First-principles data

formula	symmetry	case	theory	result
orthorhombic Ga4SnO7	Pmn21	p-type transport	r²SCAN + SOC	Seebeck coefficient at 600 K (doping 1e+18 per cm³) 758 μV/K; Seebeck coefficient at 600 K (doping 1e+19 per cm³) 560 μV/K; Seebeck coefficient at 600 K (doping 1e+20 per cm³) 364 μV/K; Seebeck coefficient at 600 K (doping 1e+21 per cm³) 177 μV/K
triclinic Bi4Ta2O11	P-1	-	r2SCAN	highest phonon frequency 902 cm-1; mean phonon frequency 294 cm-1; Debye temperature of the mean phonon frequency 564 K; widest phonon gap 0 cm-1; zero point energy 54.6 meV/atom; isochoric specific heat at 298 K 0.253 J/(g K)